Q: What does PBE give for rhombohedral W₄Cr (#166)?
A: The volume is 15.3 Å³/atom.